Computed values

detailed balance with unit sticking on RPBE//rev-vdW-DF2 predicts that C₆H₆* on Mo(321) (remark: the same calculation in rev-vdW-DF2 missed its lab check on binding energies) has a log10 of the desorption rate constant in s⁻¹ (200 °C) of 6.3, a log10 of the desorption rate constant in s⁻¹ (300 °C) of 8.2 and a log10 of the desorption rate constant in s⁻¹ (400 °C) of 9.4.
detailed balance with unit sticking on RPBE//rev-vdW-DF2 gives C₂H₄* on Ir(211) (remark: the same calculation in rev-vdW-DF2 missed its lab check on binding energies) a log10 of the desorption rate constant in s⁻¹ (200 °C) of 3.0, a log10 of the desorption rate constant in s⁻¹ (300 °C) of 5.3 and a log10 of the desorption rate constant in s⁻¹ (400 °C) of 7.0.
detailed balance with unit sticking on optB88-vdW//rev-vdW-DF2 predicts that PH₃/PtSi(011), Si-terminated, axes b < a < c (remark: the same calculation in rev-vdW-DF2 missed its lab check on binding energies) has a log10 of the desorption rate constant in s⁻¹ (200 °C) of 8.5, a log10 of the desorption rate constant in s⁻¹ (300 °C) of 9.7 and a log10 of the desorption rate constant in s⁻¹ (400 °C) of 10.4.
detailed balance with unit sticking on r²SCAN+rVV10//rev-vdW-DF2 predicts that HN(CH₃)₂ on the mixed aluminum/rhodium-terminated RhAl (110) surface (remark: the same calculation in rev-vdW-DF2 missed its lab check on binding energies) has a log10 of the desorption rate constant in s⁻¹ (200 °C) of 4.9, a log10 of the desorption rate constant in s⁻¹ (300 °C) of 6.9 and a log10 of the desorption rate constant in s⁻¹ (400 °C) of 8.3.
detailed balance with unit sticking on RPBE//rev-vdW-DF2 predicts that CO adsorbed on Rh(111) (remark: the same calculation in rev-vdW-DF2 missed its lab check on binding energies) has a log10 of the desorption rate constant in s⁻¹ (200 °C) of -0.2, a log10 of the desorption rate constant in s⁻¹ (300 °C) of 2.6 and a log10 of the desorption rate constant in s⁻¹ (400 °C) of 4.6.
detailed balance with unit sticking on RPBE//rev-vdW-DF2 predicts that cyclo[C(CHCH₃)CHCHCHCH](ads) on NiSi₂(111), Si-terminated (remark: the same calculation in rev-vdW-DF2 missed its lab check on binding energies) has a log10 of the desorption rate constant in s⁻¹ (200 °C) of 10.2, a log10 of the desorption rate constant in s⁻¹ (300 °C) of 11.7 and a log10 of the desorption rate constant in s⁻¹ (400 °C) of 12.7.
detailed balance with unit sticking on optB88-vdW//rev-vdW-DF2 gives HF adsorbed on Si-terminated TaSi2(10-12) (remark: the same calculation in rev-vdW-DF2 missed its lab check on binding energies) a log10 of the desorption rate constant in s⁻¹ (200 °C) of 11.4, a log10 of the desorption rate constant in s⁻¹ (300 °C) of 11.8 and a log10 of the desorption rate constant in s⁻¹ (400 °C) of 12.0.
detailed balance with unit sticking on rev-vdW-DF2 predicts that the ring fragment cyclo[CH(SiH₃)CHCHCHCH] bound to the Si-terminated (111) surface of C54-type TiSi₂ (remark: this method missed its lab check on binding energies; some starts fell apart, so it may be short-lived) has a log10 of the desorption rate constant in s⁻¹ (200 °C) of 10.5, a log10 of the desorption rate constant in s⁻¹ (300 °C) of 11.6 and a log10 of the desorption rate constant in s⁻¹ (400 °C) of 12.3.